Computed values

pristine surface of amorphous InGaZnO4, surface O atom (bonded to O and 2 Ga; 2.4 Å below the adsorbate-free surface's top heavy atom; one of 2 alike) beside reacted XeF2 (split into Xe (on Zn) and 2 × F (on Ga)), adsorption density 0.86 nm⁻² / r2SCAN+rVV10 (remark: one small patch, and a learned potential made the glass; other products may be lower) / O-O bond distance: 1.52 Å / smallest bond length d(O–Ga): 1.88 Å / maximum O–Ga bond length: 2.12 Å